Computed values

r2SCAN meta-GGA predicts that scheelite zirconium germanate has an electronic part of the relative permittivity (εel) of 4.54, a frequency of the softest optical mode at the Brillouin-zone center of 169 cm-1, a highest Γ-point phonon frequency including LO–TO splitting of 824 cm-1 and an average polar-mode frequency ⟨ω⟩ of 261 cm-1. r2SCAN+rVV10 predicts that Zn3In2Te6 (space group R3, No. 146) has a mass density of 5.71 g/cm³, an energy relative to competing phases of 19 meV/atom and a cohesion energy of 2.78 eV atom⁻¹. HSE06 hybrid DFT predicts that SrCa2O3 (space group P-3m1, No. 164) (temperature: 300) has a c-axis κl at T = 300 K obtained by solving the BTE at the HSE06 level of 7.78 W m-1 K-1. r2SCAN+U, from the elastic constants predicts that CuHgMn2O6 (space group C2/m, No. 12) has a vL (polycrystal) of 4.18 km/s, a vt (polycrystal) of 2.49 km/s and a ΘD (elastic) of 291 K.